Simulation summary

Calculations on interstitial O in a stack of amorphous HfO₂ between W(110) electrodes with 6.2 more O per nm² (3.4 Å inside the electrode from interface 1, 8.8×10¹³ per cm²) with r2SCAN (remark: one site in one model) yield a d(O–W), shortest bond of the O atom of 1.98 Å and a net atomic charge of O from Bader analysis of -1.34 e.